Simulation summary

compound	symmetry	system	functional	remark	result
the reaction HCOOH* → HCOO* + H* on Ru(0001) precovered with 5.9 CH3 per nm²	-	1.02 nm² cell	r2SCAN+rVV10//rev-vdW-DF2	the same calculation in rev-vdW-DF2 missed its lab check on clean surfaces' barriers; any barrier to entering the layer is left out	E<sub>TS</sub> − E(gas-phase reactant) -0.67 eV
monoclinic hafnia	-	nearest-neighbor Sr<sub>Hf</sub>–Ta<sub>Hf</sub> pair, charge state 0, total spin 1/2, approximate point group C1	DD-PBE0 on HSE06 geometries	-	sum of Hf atomic spin populations -0.03 electrons; sum of O atomic spin populations 1.01 electrons; sum of Sr atomic spin populations 0.02 electrons; sum of Ta atomic spin populations 0.00 electrons
GaAs (F-43m) with Cl on 3.12% of the As sites (6.9×10²⁰ cm⁻³)	-	periodic array of neutral dopants, at the undoped r2SCAN lattice, site symmetry mm2, no spin-orbit coupling	HSE06 on r2SCAN geometries	not checked against measurements; other states lie between the host-like edges	calculated change in E<sub>g</sub> with doping (host-like valence edge to host-like conduction edge) 0.116 eV; calculated doped-supercell band gap (filled to empty bands, sampled k-points) 1.305 eV
4H-silicon carbide	-	Au<sub>Si</sub>, 4H polytype, charge +1, spin 1, on the hexagonal site of Si, about Cs symmetry, nucleus: Au with 4 C at 2.09 to 2.14 Å, part of the defect, 2.14 Å from the atom with the most spin	PBEsol on HSE06 geometries	the ground state is unsure	spin-up minus spin-down electron count in the atom's Voronoi cell 0.370 electrons
intermediate in the aqueous cleavage of the Si-F bond of Si(OH)3-F by water	-	1 further explicit water, in pure water, associative path; at this point: adduct	ωB97M-V/SMD//B3LYP-D4	-	Wiberg bond order between the central Si and the leaving F 0.52; net atomic charge of the silicon centre from intrinsic atomic orbitals 1.94 e; IAO partial charge of the leaving fluorine atom -0.64 e
single interstitial Y atom in a-AlN	-	+3 charge state, Fermi level at the middle of the gap, averaged over supercells using the most stable site in each	r2SCAN meta-GGA	not checked against measurements; a learned potential made the glass	solution energy with respect to elemental bulk Y 0.30 eV; solution energy relative to an isolated Y atom -3.81 eV
α-cristobalite SiO2(101) with 4.9 single silanols per nm²	-	etch step (*O)3SiF + HF(g) + HF(g) → (*O)2SiF2 + *OH + HF(g) (HF breaking the Si-O back bond, with a second HF as the proton's relay), 1.63 nm² cell	ωB97M-V//r2SCAN+rVV10 with a CCSD(T) cluster correction	not checked against measurements; a better way to the gas may need less	E<sub>des</sub> of the gaseous product 0.34 eV
second transition state in the aqueous cleavage of the Si-O bond of SiF3-OH by H3PO4 with H3O⁺	-	3 further explicit waters, etchant at 1 mol/L, its parts already together, associative path; at this point: H transfer	ωB97M-V/SMD//B3LYP-D4	-	Wiberg bond order between the central Si and the leaving O 0.52; net atomic charge of the silicon centre from intrinsic atomic orbitals 2.05 e; IAO partial charge of the leaving oxygen atom -0.79 e
an extra F atom in amorphous Hf41Si11N48	-	in one cell, at the highest saddle of the easiest endless path, with nearby atoms Hf 2.12, Hf 2.12, Hf 2.20, N 2.40 Å away, without zero-point energy	r2SCAN meta-GGA	not checked against measurements; a most stable site has a host atom moved to another place, and a lower one may have been missed; for H in metallic glasses such barriers are mostly above the measured ones; a learned potential made the glass	E<sub>a</sub> for diffusion 2.43 eV
the gas-phase dissociative electron attachment e⁻ + PMe2(NiPr2) → PMe(NiPr2) + CH3⁻	-	-	r2SCAN-D4//ωB97X-D3(BJ)	not checked against measurements	thermochemical threshold at 0 K 2.84 eV
amorphous GaZnO_x (Ga/Zn = 5/1)	-	O atom (bonded to 3 Ga; 3.92 Å from the defect) at an O vacancy (charge +2; the missing O was bonded to 3 Ga; nearest metals Ga at 1.9 Å, Ga at 2.6 Å, Ga at 2.8 Å, Ga at 3.0 Å and Ga at 3.0 Å)	r2SCAN meta-GGA	such values missed their lab check; a learned potential made the glass; includes a lasting rearrangement of the glass	C_Q(¹⁷O) 5.05 MHz; EFG asymmetry parameter η 0.67
Re_Ta substitutional defect in amorphous Ru<sub>37</sub>Ta<sub>37</sub>N<sub>26</sub>	-	mean of the per-site values	r2SCAN meta-GGA	not checked against measurements; a learned potential made the glass; only 1 site gave a value; sites were chosen for an easy hop of the host's atom	E<sub>bind</sub> to an adjacent Ta vacancy (> 0 for attraction) -0.07 eV; activation energy of the vacancy hop relative to that of Ta itself (difference in barriers minus vacancy binding) 0.09 eV
a parallel bilayer of GaSe-type GaTe in AbbA BccB stacking	-	sites lettered from the bottom, anions in capitals	HSE06 on r2SCAN+rVV10 geometries	not checked against measurements	change in average atomic-site electrostatic potential from the bottom layer to the top layer -38.1 mV
SiGe (F-43m) with Pb on 1.56% of the Si sites (3.7×10²⁰ cm⁻³)	-	ordered alloy, periodic array of neutral dopants, at the undoped r2SCAN lattice, no spin-orbit coupling	HSE06 on r2SCAN geometries	not checked against measurements	energy shift of the top of the valence band on doping, with the cores of the host atoms lined up 0.037 eV; Bloch spectral weight of the VB edge 96 %; percentage contribution of lead to the valence band maximum (VBM) 2.5 %; doping-induced conduction band edge shift (aligned at the host cores) -0.002 eV; unfolded spectral weight of the conduction band minimum 98 %; Pb character at the bottom of the conduction band 1.0 %
OH- and H-passivated Ge(100)-2×1 (one of each per dimer, OH lining one side of the row and H the other)	-	Cl atom (bonded to Ge of the surface; accepting an H bond from O) of reacted HfCl4 (split into Cl3HHfO (with OH from the slab, on O) and Cl (on Ge)), θ = 0.78 nm⁻²	PBEsol ΔSCF on r2SCAN+rVV10 geometries	not checked against measurements; other products may be lower	Cl 2p3/2 core-electron binding energy shift (ΔCEBE) relative to Cl bound to Hf in an isolated HfCl<sub>4</sub> molecule -2.73 eV
zinc-blende GeSi	-	Nb<sub>Si</sub>	DD-RSH-CAM	a charge may not be stable	zero-phonon line energy E<sub>ZPL</sub> for capture of an electron by the defect with charge 0 0.63 eV
zinc blende AlN with Mg on 25% of the cation sites and V on 12.5% of the cation sites	-	stress-free, one quasi-random Al30Mg12V6N48 cell	HSE06 on r2SCAN+rVV10 geometries	not checked against measurements	E − E<sub>wz</sub> 65.1 meV per formula unit
rock-salt magnesium oxide	-	Os<sub>Mg</sub>, net spin moment: 1 μB for charge +1, 0 μB for charge 0	r2SCAN meta-GGA	this method missed its lab check	donor level (1+/0) above E<sub>v</sub> 2.82 eV; donor level (1+/0) below E<sub>c</sub> 2.87 eV
(100) face of tungsten with one rhodium atom incorporated substitutionally in its first atomic layer	-	-	r2SCAN+rVV10 on rescaled rev-vdW-DF2 geometries	the same calculation in rev-vdW-DF2 missed its lab check on pure metals; a whole plane shifted sideways, so it may depend on the slab's size	Rh-for-W substitution energy vs. solid rhodium and tungsten -1.12 eV; segregation energy E<sub>seg</sub> with respect to the same type of site at a depth of 4.6 Å (negative if this site is favoured) -1.93 eV
H⁺ release from aqueous [Hg(HSO<sub>4</sub>)(H<sub>2</sub>O)<sub>5</sub>]⁺ to form dissolved [Hg(SO<sub>4</sub>)(H<sub>2</sub>O)<sub>5</sub>]	-	ligand, in any protonation state: sulfate	ωB97M-V/SMD//B3LYP-D4 with 12 explicit outer waters plus a DLPNO-CCSD(T) correction found without them	the same calculation in ωB97M-V/SMD missed its lab check; the method's mean absolute error on like measurements is 1.9 log units	pK_a at 25 °C -0.9
hexagonal gallium nitride	-	nearest-neighbor Be<sub>Ga</sub>–V<sub>Ga</sub> pair, charge -1, spin 3/2, about C1 symmetry, nucleus: Ga with 4 N at 1.92 to 1.95 Å, 5.23 Å from the atom with the most spin	r2SCAN on HSE06 geometries	-	⁶⁹Ga quadrupole coupling constant 9.37 MHz; spin-up minus spin-down electron count in the atom's Voronoi cell -0.007 electrons
gaseous FeH(CO)4	-	name: tetracarbonylhydridoiron	G0W0@ωB97X-D3(BJ)//ωB97X-D3(BJ)	not checked against measurements	electron binding energy of occupied level 13, numbered downward from the highest with degenerate levels taken together 17.1 eV; electron binding energy of occupied level 14, numbered downward from the highest with degenerate levels taken together 19.2 eV; electron binding energy of occupied level 15, numbered downward from the highest with degenerate levels taken together 19.8 eV; electron binding energy of occupied level 16, numbered downward from the highest with degenerate levels taken together 35.2 eV
rhombohedral LAO	-	Ce<sub>Al</sub>	DD-RSH-CAM	less sure for a partly filled d or f shell; r2SCAN misplaces the host's 4f levels; the host's gap may be too wide; not checked against measurements	donor level (1+/0) above E<sub>v</sub> 5.05 eV; donor level (1+/0) below E<sub>c</sub> 1.37 eV
Rh(C2H4)2(acac) adsorbed on Rh(111) precovered with 7.6 O per nm²	-	1.57 nm² cell, acac: acetylacetonate	optB88-vdW//rev-vdW-DF2	the same calculation in rev-vdW-DF2 missed its lab check on clean surfaces; the layer has a lower arrangement that the search missed	adsorption energy (negative values indicate binding) -1.90 eV
Ge-backed O dangling bond (one Ge neighbour) near the GeO<sub>2</sub>/Ge(110) interface	-	1.8 Å into the amorphous GeO2 from interface 1, total charge 0, reaction: O-H → bare O + H in a nearby bond	HISS	one path at one site in one model; the atom ends bonded to another, not bare; not checked against measurements	activation energy of the reverse reaction 0.94 eV; energy of reaction (final minus initial state) 2.40 eV
diplatinum silicide (Pt<sub>2</sub>Si)	I4/mmm, no. 139	freestanding (001) thin film (t = 0.4 nm), 3 atomic layers, symmetric Si termination	PBEsol on rescaled r2SCAN geometries	this method missed its lab check on elements' work functions	WF 5.11 eV
amorphous Si<sub>4</sub>O<sub>5</sub>N<sub>2</sub> network	-	reaction Si-O + HCl → Si-Cl + H-O of one molecule with one Si-O bond, for the bond with the lowest-energy transition state found	r2SCAN on r2SCAN+rVV10 geometries	barely checked against measurements; a learned potential made the glass; probably about 0.2 eV too low, to judge by coupled cluster on molecules	reaction barrier measured from the molecule's most stable state beside the bond 0.53 eV
the gas-phase silylation Hf(N(CH3)2)3Cp + SiH4 → Hf(N(CH3)2)3(SiH3) + CpH	-	-	ωB97M-V//ωB97X-D3(BJ)	not checked against measurements	ΔH‡(298 K) relative to separated reactants on the singlet surface 247.4 kJ mol⁻¹
monoclinic zirconium dioxide	P2<sub>1</sub>/c, no. 14	nearest-neighbor C<sub>O</sub>–Cl<sub>O</sub> pair, charge -2, spin 1/2, on the O site with 4 Zr at a mean 2.21 Å and the O site with 3 Zr at a mean 2.09 Å, about C1 symmetry, nucleus: Zr with 7 O at 2.02 to 2.31 Å, 3.27 Å from the atom with the most spin	r2SCAN on HSE06 geometries	hardly checked against measurements for such a metal; much of the isotropic part may be the PAW potential's error; the isotropic part is numerically unsure by about 3 MHz; the orbital term is left out, and may be large; the isotropic part lacks core polarization; in a test radical the isotropic part was over 25% off the all-electron value	isotropic hyperfine parameter a for zirconium-91 4.96 MHz
cobalt impurity at the CSL Σ9 (114)[1-10] symmetric tilt boundary in fcc iridium	-	solute coverage of one atom per 1.25 nm²	RPBE	only its sign in r2SCAN was checked against measurements; the parted cell's thin grains changed as it relaxed	free-surface minus interface segregation energy per solute atom (Rice-Wang, negative = embrittling), with the most stable site on either fracture surface -0.21 eV
pristine molybdenum (110) substrate	-	Br atom (bonded to Ti, and to 3 Mo of the surface; one of 2 alike) of intact adsorbed TiBr4, θ = 0.89 nm⁻²	PBEsol ΔSCF on r2SCAN+rVV10 geometries	its lab check passed, but had no case like this; partly dissociated, with a bond stretched by over 18%; at best metastable, as a reacted form is lower	Br 3d5/2 binding energy (referenced to the Fermi level, calibrated to one measured line) 69.95 eV
gaseous HfCl4(py)	-	name: tetrachloro(pyridine)hafnium	G0W0@ωB97X-D3(BJ)//ωB97X-D3(BJ)	not checked against measurements	electron binding energy of occupied level 1, numbered downward from the highest with degenerate levels taken together 10.7 eV; electron binding energy of occupied level 2, numbered downward from the highest with degenerate levels taken together 10.9 eV; electron binding energy of occupied level 3, numbered downward from the highest with degenerate levels taken together 10.9 eV; electron binding energy of occupied level 4, numbered downward from the highest with degenerate levels taken together 11.3 eV; electron binding energy of occupied level 5, numbered downward from the highest with degenerate levels taken together 11.5 eV; electron binding energy of occupied level 6, numbered downward from the highest with degenerate levels taken together 11.5 eV